Simulation summary

rev-vdW-DF2 gives the Hf(NH)I₂ adsorbate on the Hf/N-terminated HfN(100) facet (remark: the program warned about an electronic state) a shortest bond from adsorbate Hf to surface N of 2.10 Å, a shortest bond from adsorbate Hf to surface Hf of 3.06 Å, a shortest bond from adsorbate I to surface Hf of 3.00 Å, a shortest bond from adsorbate N to surface Hf of 2.14 Å, a Hf-I bond length within the adsorbate of 2.93 Å and a Hf-N bond length within the adsorbate of 1.97 Å. r²SCAN+rVV10 gives HfI₄/NH-terminated TiN(111), NH filling the next N layer (molecularly adsorbed at 1.08 per nm²) (remark: an idealized termination) a shortest bond from adsorbate Hf to surface N of 2.24 Å, a shortest hydrogen bond (N-H···I, from the surface's H to the acceptor) of 2.32 Å and a largest change in Hf-I bond length on adsorption of 0.370 Å.